{"formula": "tetragonal Nb2Cr2CN", "sg": "#99", "case": "iron substituting for chromium (Fe_Cr) (next to 1 C), 1 in 8", "xc": "DFT (PBE)", "mean density of states in a window of roughly ±0.4 eV centred on EF [states/eV per atom]": 0.503, "spin polarization near EF [%]": 4.95, "net spin magnetic moment per cell [Bohr magnetons]": 1.41, "largest single-site spin moment (m_max) [Bohr magnetons]": 1.176}
{"formula": "monoclinic PdTa2S4Se2", "sg": "#8", "xc": "optB88-vdW", "mean density of states in a window of roughly ±0.4 eV centred on EF [states/eV per atom]": 0.174}
{"formula": "tetragonal Hf2Si2PI", "sg": "#99", "case": "neutral hafnium vacancy (V_Hf) (next to 4 P and 4 Si), 24-atom cell", "xc": "DFT (PBE)", "mean density of states in a window of roughly ±0.4 eV centred on EF [states/eV per atom]": 0.408}
{"formula": "TaN", "sg": "P-62m", "case": "O substituting for N, 1 in 18", "xc": "DFT (PBE)", "mean density of states in a window of roughly ±0.4 eV centred on EF [states/eV per atom]": 0.142}
{"formula": "trigonal HfRuP", "sg": "#157", "case": "boron substituting for phosphorus (B_P) (next to 6 Hf and 3 Ru), 1 in 9", "xc": "DFT (r2SCAN)", "mean density of states in a window of roughly ±0.4 eV centred on EF [states/eV per atom]": 0.420}
{"formula": "trigonal Pd2As", "sg": "#157", "case": "silicon substituting for arsenic (Si_As) (site 1 of 2), 1 in 9", "xc": "DFT (PBEsol)", "mean density of states in a window of roughly ±0.4 eV centred on EF [states/eV per atom]": 0.469}
{"formula": "cubic LaB6", "sg": "#221", "case": "calcium substituting for lanthanum (Ca_La), 1 in 8", "xc": "DFT (PBEsol)", "mean density of states in a window of roughly ±0.4 eV centred on EF [states/eV per atom]": 0.129}
{"formula": "orthorhombic Ti5NiBSi2", "sg": "#38", "xc": "MS2", "mean density of states in a window of roughly ±0.4 eV centred on EF [states/eV per atom]": 0.861}
{"formula": "hexagonal NbWSe4", "sg": "#187", "case": "bismuth substituting for tungsten (Bi_W), 1 in 4", "xc": "DFT (LDA)", "mean density of states in a window of roughly ±0.4 eV centred on EF [states/eV per atom]": 0.550}
{"formula": "triclinic HfZrTi4N6", "sg": "#2", "case": "neutral interstitial oxygen (O_i), 24-atom cell", "xc": "r2SCAN+D3(BJ)-ATM", "mean density of states in a window of roughly ±0.4 eV centred on EF [states/eV per atom]": 0.350}
{"formula": "orthorhombic Hf2TiCN2", "sg": "#44", "case": "neutral interstitial boron (B_i), 30-atom cell", "xc": "DFT (PBE)", "mean density of states in a window of roughly ±0.4 eV centred on EF [states/eV per atom]": 0.317}
{"formula": "InAl2N2As", "sg": "I-4m2", "case": "Fe substituting for In, 1 in 5", "xc": "DFT (r2SCAN)", "mean density of states in a window of roughly ±0.4 eV centred on EF [states/eV per atom]": 0.205, "spin polarization near EF [%]": -23.04, "net spin magnetic moment per cell [Bohr magnetons]": 4.048, "largest single-site spin moment (m_max) [Bohr magnetons]": 3.388}
{"formula": "tetragonal ordered InAs0.5Sb0.5", "sg": "#99", "case": "selenium substituting for arsenic (Se_As) (site 1 of 4), 1 in 8", "xc": "DFT (PBE)", "mean density of states in a window of roughly ±0.4 eV centred on EF [states/eV per atom]": 0.452}
{"formula": "rhombohedral Cr2Te3", "sg": "#148", "case": "neutral chromium vacancy (V_Cr) (7-fold site), 30-atom cell", "xc": "DFT (LDA)", "mean density of states in a window of roughly ±0.4 eV centred on EF [states/eV per atom]": 0.579, "spin polarization near EF [%]": -2.71, "net spin magnetic moment per cell [Bohr magnetons]": 1.149, "largest single-site spin moment (m_max) [Bohr magnetons]": 2.515}
{"formula": "W2C", "sg": "Pbcn", "case": "B substituting for C, 1 in 8", "xc": "DFT (PBEsol)", "mean density of states in a window of roughly ±0.4 eV centred on EF [states/eV per atom]": 0.457}
{"formula": "monoclinic TaW2Si6", "sg": "#12", "case": "hafnium substituting for tantalum (Hf_Ta), 1 in 5", "xc": "DFT (PBEsol)", "mean density of states in a window of roughly ±0.4 eV centred on EF [states/eV per atom]": 0.227}